Computed values

CHC(C)N* on Co/Si-terminated CoSi₂(110) by rev-vdW-DF2 -> shortest interfacial C–Si bond, adsorbate C to surface Si 1.83 Å, shortest interfacial C–Co bond, adsorbate C to surface Co 2.05 Å, shortest interfacial N–Si bond, adsorbate N to surface Si 1.77 Å, shortest interfacial N–Co bond, adsorbate N to surface Co 1.92 Å, longest C–C bond in the adsorbed species 1.48 Å, d(C–H) in the adsorbate 1.10 Å
adsorbed H atom on the Si-terminated NbSi₂(101̄2) surface precovered with 13.7 F atoms/nm², surface cell area 1.53 nm² by RPBE//rev-vdW-DF2 (remark: the same calculation in rev-vdW-DF2 missed its lab check on clean surfaces; the surface itself rearranges; may include a further rebuilding of the surface) -> formation energy relative to H₂(g) -0.11 eV, adsorption energy difference from the bare surface (positive if weaker) 0.21 eV